Relaxed structures from a DFT study of the etch step (*Ge)(*GeH)2GeF + HF(g) + H2O(g) → (*GeH)2GeF2 + *GeH + H2O(g) (HF breaking the Ge-Ge back bond, with H2O as the proton's relay) on Ge(110), with one H on each top Ge atom

They can include metastable forms, forms that only their symmetry keeps from distorting, and reference structures, such as a clean host or a free molecule. Many lattices were held, and may come from another functional. Learned potentials proposed many of the starting structures, and made any amorphous part.

A slab (2 F, 60 Ge, 26 H and 1 O atoms), relaxed in r2SCAN+rVV10 with the first 24 atoms held:
89
Lattice="11.9997 0 0 0 11.3135 0 0 0 27.5" pbc="T T F"
H 2 0.518 6
H 6 0.518 6
H 10 0.518 6
H 0 3.724 6
H 4 3.724 6
H 8 3.724 6
H 2 6.175 6
H 6 6.175 6
H 10 6.175 6
H 0 9.381 6
H 4 9.381 6
H 8 9.381 6
Ge 2 1.414 7.253
Ge 6 1.414 7.253
Ge 10 1.414 7.253
Ge 0 2.828 7.253
Ge 4 2.828 7.253
Ge 8 2.828 7.253
Ge 2 7.071 7.253
Ge 6 7.071 7.253
Ge 10 7.071 7.253
Ge 0 8.485 7.253
Ge 4 8.485 7.253
Ge 8 8.485 7.253
Ge 0 4.245 9.235
Ge 4.006 4.242 9.233
Ge 7.995 4.241 9.234
Ge 2.004 5.659 9.236
Ge 6 5.663 9.242
Ge 9.996 5.659 9.237
Ge 0 9.91 9.228
Ge 4.004 9.896 9.245
Ge 7.994 9.897 9.244
Ge 2.007 11.307 9.231
Ge 9.993 11.306 9.23
Ge 5.999 0.001 9.254
Ge 2.008 1.392 11.231
Ge 9.993 1.392 11.23
Ge 0 2.794 11.206
Ge 4.007 2.812 11.218
Ge 7.994 2.812 11.22
Ge 1.995 7.092 11.214
Ge 5.998 7.084 11.237
Ge 10.005 7.093 11.216
Ge 0 8.508 11.223
Ge 6 1.383 11.289
Ge 4.003 8.506 11.262
Ge 7.994 8.505 11.259
Ge 0 4.2 13.186
Ge 3.986 4.274 13.167
Ge 8.013 4.278 13.166
Ge 1.968 5.64 13.166
Ge 10.033 5.642 13.169
Ge 5.998 5.671 13.228
Ge 0.002 9.888 13.246
Ge 2.004 11.304 13.244
Ge 9.997 11.301 13.24
Ge 3.995 9.878 13.309
Ge 8.002 9.881 13.302
Ge 5.998 11.308 13.352
Ge 2 1.439 15.207
Ge 9.996 1.443 15.197
Ge 5.997 1.67 15.2
Ge 0 2.82 15.199
Ge 3.925 2.923 15.179
Ge 8.067 2.924 15.173
Ge 1.974 6.996 15.165
Ge 10.03 7 15.169
Ge 5.993 7.05 15.247
Ge 0.004 8.414 15.192
Ge 8.044 8.382 15.239
Ge 3.95 8.389 15.257
F 5.984 10.142 16.02
H 11.993 3.743 16.443
H 3.901 3.843 16.423
H 8.096 3.84 16.421
H 1.924 6.064 16.402
H 10.067 6.074 16.411
H 2.036 0.562 16.482
H 9.954 0.565 16.474
H 6.004 6.085 16.461
H 8.232 9.199 16.541
H 0.012 9.298 16.465
H 3.761 9.199 16.556
F 6.009 1.237 16.969
H 6.063 10.161 17.005
H 6.17 0.064 18.278
O 6.17 10.416 18.451
H 7.049 10.201 18.779

A slab (2 F, 60 Ge, 26 H and 1 O atoms), relaxed in r2SCAN+rVV10 with the first 24 atoms held:
89
Lattice="11.9997 0 0 0 11.3135 0 0 0 27.5" pbc="T T F"
H 2 0.518 6
H 6 0.518 6
H 10 0.518 6
H 0 3.724 6
H 4 3.724 6
H 8 3.724 6
H 2 6.175 6
H 6 6.175 6
H 10 6.175 6
H 0 9.381 6
H 4 9.381 6
H 8 9.381 6
Ge 2 1.414 7.253
Ge 6 1.414 7.253
Ge 10 1.414 7.253
Ge 0 2.828 7.253
Ge 4 2.828 7.253
Ge 8 2.828 7.253
Ge 2 7.071 7.253
Ge 6 7.071 7.253
Ge 10 7.071 7.253
Ge 0 8.485 7.253
Ge 4 8.485 7.253
Ge 8 8.485 7.253
Ge 9.993 0.002 9.239
Ge 0.003 4.243 9.235
Ge 4.003 4.236 9.242
Ge 7.999 4.238 9.245
Ge 6 5.649 9.228
Ge 2.003 5.659 9.241
Ge 10.001 5.653 9.235
Ge 4.007 9.903 9.232
Ge 7.994 9.901 9.236
Ge 11.995 9.91 9.229
Ge 2.004 11.308 9.233
Ge 6 0.01 9.26
Ge 2.004 1.402 11.23
Ge 9.992 1.411 11.243
Ge 0.005 2.813 11.22
Ge 4.016 2.795 11.223
Ge 7.981 2.806 11.234
Ge 1.994 7.103 11.219
Ge 5.992 7.074 11.207
Ge 10.006 7.074 11.223
Ge 4.004 8.507 11.235
Ge 7.998 8.478 11.227
Ge 11.991 8.511 11.228
Ge 6.007 1.359 11.317
Ge 0.018 4.223 13.211
Ge 7.986 4.249 13.208
Ge 3.976 4.265 13.169
Ge 10.019 5.627 13.194
Ge 1.986 5.691 13.206
Ge 5.982 5.654 13.191
Ge 4.091 9.942 13.216
Ge 7.91 9.915 13.203
Ge 11.992 9.934 13.226
Ge 2.04 11.29 13.218
Ge 9.948 11.295 13.234
Ge 5.996 0.168 13.48
Ge 8.021 8.324 15.088
Ge 2 1.389 15.206
Ge 9.975 1.417 15.217
Ge 11.995 2.794 15.192
Ge 5.964 7.037 15.184
Ge 10.065 7.029 15.176
Ge 2.005 7.114 15.195
Ge 0.005 8.492 15.183
Ge 4.012 8.49 15.173
Ge 3.715 3.12 15.302
H 6.753 0.114 15.393
Ge 8.177 3.081 15.355
Ge 5.907 2.861 16.348
H 3.15 4.195 16.271
H 8.703 4.163 16.339
O 7.196 11.271 16.345
H 5.976 6.137 16.439
H 2.037 0.53 16.492
H 10.01 0.552 16.5
H 0.006 3.693 16.455
H 1.978 6.235 16.467
H 10.063 6.171 16.462
H 8.055 9.063 16.495
H 4.05 9.369 16.453
H 11.968 9.367 16.461
H 7.419 10.302 16.476
H 6.561 0.396 17.02
F 5.732 1.438 17.507
F 5.952 4.046 17.641

A slab (2 F, 60 Ge, 26 H and 1 O atoms), relaxed in r2SCAN+rVV10 with the first 24 atoms held:
89
Lattice="11.9997 0 0 0 11.3135 0 0 0 27.5" pbc="T T F"
H 2 0.518 6
H 6 0.518 6
H 10 0.518 6
H 0 3.724 6
H 4 3.724 6
H 8 3.724 6
H 2 6.175 6
H 6 6.175 6
H 10 6.175 6
H 0 9.381 6
H 4 9.381 6
H 8 9.381 6
Ge 2 1.414 7.253
Ge 6 1.414 7.253
Ge 10 1.414 7.253
Ge 0 2.828 7.253
Ge 4 2.828 7.253
Ge 8 2.828 7.253
Ge 2 7.071 7.253
Ge 6 7.071 7.253
Ge 10 7.071 7.253
Ge 0 8.485 7.253
Ge 4 8.485 7.253
Ge 8 8.485 7.253
Ge 0 4.246 9.233
Ge 4.001 4.245 9.241
Ge 7.997 4.244 9.245
Ge 2 5.66 9.236
Ge 5.999 5.66 9.242
Ge 9.998 5.658 9.236
Ge -0.001 9.907 9.232
Ge 4 9.892 9.242
Ge 7.999 9.893 9.241
Ge 2.006 11.309 9.234
Ge 5.999 11.303 9.225
Ge 9.993 11.311 9.235
Ge 2.008 1.407 11.228
Ge 5.999 1.384 11.221
Ge 9.99 1.412 11.229
Ge 0.002 2.807 11.212
Ge 4.013 2.817 11.232
Ge 7.982 2.819 11.241
Ge 1.991 7.079 11.226
Ge 5.997 7.071 11.242
Ge 10.004 7.072 11.228
Ge 7.997 8.487 11.248
Ge 11.997 8.503 11.229
Ge 3.998 8.493 11.252
Ge 0.005 4.192 13.213
Ge 7.981 4.25 13.231
Ge 4.004 4.263 13.207
Ge 1.979 5.639 13.197
Ge 10.018 5.615 13.191
Ge 0 9.914 13.234
Ge 2.017 11.312 13.229
Ge 5.994 11.286 13.211
Ge 9.982 11.31 13.224
Ge 5.995 5.693 13.264
Ge 3.996 9.884 13.275
Ge 7.998 9.887 13.262
H 5.99 0.967 14.393
Ge 2.016 1.395 15.228
Ge 9.978 1.385 15.227
Ge 11.994 2.774 15.21
Ge 10.046 7.021 15.162
Ge 1.988 7.051 15.172
Ge 8.059 8.399 15.196
Ge 0.007 8.451 15.176
Ge 3.775 3.083 15.332
Ge 5.993 7.114 15.265
Ge 3.962 8.456 15.254
Ge 8.193 3.049 15.361
H 8.749 4.118 16.34
H 3.216 4.157 16.302
Ge 5.971 2.808 16.401
H 10.081 6.147 16.438
H 1.918 6.166 16.44
O 6.034 10.471 16.386
H 2.042 0.507 16.493
H 9.977 0.484 16.484
H 11.989 3.689 16.459
H 6.012 6.186 16.495
H 8.272 9.222 16.497
H 3.775 9.296 16.527
H 11.983 9.329 16.452
H 6.827 10.162 16.839
H 5.765 11.25 16.901
F 5.875 1.512 17.608
F 6.012 4.13 17.556

A slab (2 F, 60 Ge, 26 H and 1 O atoms), relaxed in r2SCAN+rVV10 with the first 24 atoms held:
89
Lattice="11.9997 0 0 0 11.3135 0 0 0 27.5" pbc="T T F"
H 2 0.518 6
H 6 0.518 6
H 10 0.518 6
H 0 3.724 6
H 4 3.724 6
H 8 3.724 6
H 2 6.175 6
H 6 6.175 6
H 10 6.175 6
H 0 9.381 6
H 4 9.381 6
H 8 9.381 6
Ge 2 1.414 7.253
Ge 6 1.414 7.253
Ge 10 1.414 7.253
Ge 0 2.828 7.253
Ge 4 2.828 7.253
Ge 8 2.828 7.253
Ge 2 7.071 7.253
Ge 6 7.071 7.253
Ge 10 7.071 7.253
Ge 0 8.485 7.253
Ge 4 8.485 7.253
Ge 8 8.485 7.253
Ge 1.999 0 9.237
Ge 10.002 0.001 9.238
Ge 3.995 4.245 9.238
Ge 7.996 4.244 9.236
Ge 11.997 4.244 9.236
Ge 1.996 5.659 9.24
Ge 5.996 5.656 9.237
Ge 9.997 5.656 9.237
Ge 0 9.9 9.237
Ge 3.998 9.899 9.235
Ge 8.002 9.901 9.238
Ge 5.999 11.31 9.233
Ge 1.997 1.41 11.234
Ge 5.996 1.416 11.224
Ge 10.002 1.411 11.236
Ge 0 2.833 11.235
Ge 3.993 2.833 11.237
Ge 8 2.826 11.231
Ge 1.998 7.068 11.241
Ge 5.998 7.065 11.235
Ge 9.999 7.067 11.233
Ge -0.001 8.488 11.235
Ge 3.998 8.484 11.229
Ge 7.999 8.484 11.232
Ge 0.002 4.246 13.234
Ge 8 4.239 13.227
Ge 3.989 4.25 13.236
Ge 6 5.651 13.234
Ge 10.002 5.659 13.233
Ge -0.001 9.887 13.242
Ge 3.991 9.886 13.235
Ge 8.007 9.887 13.239
Ge 1.996 11.31 13.23
Ge 5.997 11.286 13.202
Ge 10.001 11.31 13.233
Ge 1.993 5.681 13.259
Ge 5.986 1.487 15.11
Ge 1.973 1.407 15.22
Ge 10.007 1.414 15.221
Ge 3.952 2.821 15.225
Ge 8.024 2.819 15.224
Ge 11.994 2.818 15.213
Ge 6.006 7.077 15.209
Ge 10.008 7.083 15.213
Ge 4.018 8.474 15.222
Ge 8.005 8.463 15.22
Ge 11.997 8.484 15.239
Ge 2.004 7.109 15.25
H 1.96 0.498 16.467
H 10.006 0.513 16.48
H 4 3.711 16.489
H 7.983 3.719 16.483
H 11.996 3.718 16.473
H 2.008 6.185 16.492
H 6.006 6.166 16.462
H 10.002 6.166 16.462
H 4.08 9.395 16.454
H 8 9.375 16.47
H 11.967 9.399 16.481
F 5.967 0.394 16.56
H 4.71 0.165 17.741
F 2.129 9.735 18.093
H 2.845 10.363 18.206
O 4.003 0.116 18.414
H 4.454 0.015 19.257

A slab (2 F, 60 Ge, 26 H and 1 O atoms), relaxed in r2SCAN+rVV10 with the first 24 atoms held:
89
Lattice="11.9997 0 0 0 11.3135 0 0 0 27.5" pbc="T T F"
H 2 0.518 6
H 6 0.518 6
H 10 0.518 6
H 0 3.724 6
H 4 3.724 6
H 8 3.724 6
H 2 6.175 6
H 6 6.175 6
H 10 6.175 6
H 0 9.381 6
H 4 9.381 6
H 8 9.381 6
Ge 2 1.414 7.253
Ge 6 1.414 7.253
Ge 10 1.414 7.253
Ge 0 2.828 7.253
Ge 4 2.828 7.253
Ge 8 2.828 7.253
Ge 2 7.071 7.253
Ge 6 7.071 7.253
Ge 10 7.071 7.253
Ge 0 8.485 7.253
Ge 4 8.485 7.253
Ge 8 8.485 7.253
Ge 2 0.001 9.237
Ge 10.002 0.001 9.238
Ge 0 4.244 9.236
Ge 3.997 4.247 9.236
Ge 8.001 4.245 9.235
Ge 1.997 5.659 9.24
Ge 6 5.655 9.236
Ge 10.001 5.657 9.237
Ge 0.001 9.9 9.237
Ge 3.999 9.901 9.235
Ge 8.003 9.9 9.238
Ge 6.001 11.31 9.231
Ge 1.998 1.412 11.233
Ge 5.999 1.423 11.218
Ge 10.006 1.413 11.234
Ge 0.003 2.836 11.236
Ge 3.994 2.835 11.235
Ge 8.006 2.829 11.23
Ge 1.997 7.067 11.239
Ge 6 7.065 11.232
Ge 10.002 7.066 11.234
Ge -0.001 8.487 11.234
Ge 3.998 8.483 11.228
Ge 8.001 8.483 11.232
Ge 0.002 4.246 13.241
Ge 8.002 4.243 13.228
Ge 3.988 4.252 13.233
Ge 5.999 5.653 13.232
Ge 10.003 5.664 13.24
Ge 3.992 9.886 13.23
Ge 8.007 9.89 13.234
Ge 11.998 9.886 13.242
Ge 1.996 11.309 13.227
Ge 5.998 11.287 13.19
Ge 10.002 11.311 13.229
Ge 1.992 5.68 13.258
Ge 5.989 1.487 15.096
Ge 1.982 1.405 15.217
Ge 10.008 1.413 15.218
Ge 3.957 2.822 15.218
Ge 8.024 2.819 15.219
Ge 11.999 2.812 15.217
Ge 2.002 7.107 15.247
Ge 6.004 7.081 15.204
Ge 10.004 7.09 15.22
Ge 4.013 8.475 15.216
Ge 8 8.473 15.219
Ge 11.997 8.485 15.241
F 5.977 0.387 16.541
H 1.973 0.498 16.465
H 10 0.509 16.475
H 4.006 3.711 16.484
H 7.981 3.712 16.483
H 11.998 3.708 16.479
H 2.008 6.183 16.488
H 6.007 6.172 16.459
H 9.994 6.172 16.469
H 4.072 9.391 16.452
H 7.992 9.385 16.468
H 11.972 9.402 16.481
H 4.731 0.131 17.718
F 2.106 9.758 18.1
H 2.847 10.358 18.209
O 4.051 0.064 18.417
H 4.538 11.213 19.23

A slab (2 F, 60 Ge and 24 H atoms), relaxed in r2SCAN+rVV10 with the first 24 atoms held:
86
Lattice="11.9997 0 0 0 11.3135 0 0 0 27.5" pbc="T T F"
H 2 0.518 6
H 6 0.518 6
H 10 0.518 6
H 0 3.724 6
H 4 3.724 6
H 8 3.724 6
H 2 6.175 6
H 6 6.175 6
H 10 6.175 6
H 0 9.381 6
H 4 9.381 6
H 8 9.381 6
Ge 2 1.414 7.253
Ge 6 1.414 7.253
Ge 10 1.414 7.253
Ge 0 2.828 7.253
Ge 4 2.828 7.253
Ge 8 2.828 7.253
Ge 2 7.071 7.253
Ge 6 7.071 7.253
Ge 10 7.071 7.253
Ge 0 8.485 7.253
Ge 4 8.485 7.253
Ge 8 8.485 7.253
Ge 1.999 0.003 9.239
Ge 10.001 0.002 9.239
Ge 3.998 4.246 9.241
Ge 8.001 4.244 9.243
Ge 11.998 4.243 9.238
Ge 1.996 5.658 9.239
Ge 6 5.655 9.237
Ge 10.001 5.658 9.24
Ge 0 9.902 9.237
Ge 3.996 9.898 9.236
Ge 8.005 9.897 9.237
Ge 6 11.303 9.218
Ge 2.002 1.415 11.237
Ge 6 1.407 11.194
Ge 10.001 1.413 11.237
Ge 0.001 2.833 11.239
Ge 4.004 2.826 11.239
Ge 7.998 2.824 11.24
Ge 1.995 7.066 11.238
Ge 6.001 7.064 11.234
Ge 10.007 7.066 11.239
Ge 0.001 8.495 11.238
Ge 3.998 8.479 11.231
Ge 8.004 8.479 11.232
Ge 5.999 11.26 13.133
Ge 4.012 4.241 13.24
Ge 7.995 4.241 13.24
Ge 2.002 5.656 13.241
Ge 6.003 5.669 13.246
Ge 10.005 5.656 13.241
Ge 0.001 9.909 13.241
Ge 3.995 9.876 13.238
Ge 8.006 9.879 13.238
Ge 2.014 11.311 13.231
Ge 9.988 11.312 13.232
Ge 0.004 4.231 13.25
H 5.999 0.913 14.335
Ge 2.011 1.391 15.23
Ge 9.991 1.395 15.23
Ge 0.002 2.777 15.22
Ge 2 7.09 15.22
Ge 6.003 7.086 15.232
Ge 10.004 7.091 15.219
Ge 0.002 8.478 15.213
Ge 4.004 8.473 15.235
Ge 8 8.474 15.232
Ge 3.84 2.996 15.341
Ge 8.161 2.998 15.343
Ge 6 2.307 16.28
H 3.403 4.061 16.38
H 8.597 4.063 16.382
H 2.012 0.488 16.484
H 9.989 0.49 16.484
H 0.002 3.676 16.48
H 1.977 6.196 16.482
H 6.004 6.158 16.472
H 10.028 6.197 16.482
H 0.003 9.382 16.47
H 4.003 9.394 16.476
H 8.001 9.394 16.474
F 6.001 0.613 16.741
F 6.001 3.046 17.87
